First-principles data

| crystal | space group | theory | total magnetic moment per atom [Bohr magnetons per atom] |
|---|---|---|---|
| Rb2MgSb4O12 | P-31m | r²SCAN+rVV10 | 0.00 |
| Cr2NbWO8 | C2 | r2SCAN | 0.58 |
| Mg4MnN4F | I-4 | r²SCAN+rVV10 | 0.20 |
| Li2ZnHfO4 | I-4 | HSE06 | 0.00 |